First-principles data

[r2SCAN] La2MgPt3Ge4 (space group P-4m2): volume = 19.9 Å³ per atom